Simulation summary

When the (100) orthorhombic SnSi2C3 surface in No. 44 (d_slab = 9.7 Å) is calculated with HSE06@PBE, the calculated minimum vertical band gap is 1.369 eV.
When a free-standing 2D crystal of In4Ga2Se3S3 is calculated with PBEsol, the valence band maximum below the vacuum level is 6.05 eV.
When a free-standing 2D crystal of 3R-MoS2 in No. 160 (1 layer thick) is calculated with optB88-vdW, the ΔH_f is -1.06 eV atom⁻¹.
We ran LDA on the (110) surface of orthorhombic tridymite (SiO2) in C2221 (13.1 Å film) and found that its electron affinity is 5.28 eV. Measurements on SiO2 (amorphous) find an electron affinity of 0.9 eV (298 K).